DFT results

formula & symmetry & case & method & volume [Å³/atom] \\
\hline
B$_3$Al$_2$N$_3$P$_2$ & R3m & - & r²SCAN+SOC & 11 \\
MgCdC2N4 & R-3m & 2 + 2 superlattice & PET-OMat-S (machine-learned potential) & 13 \\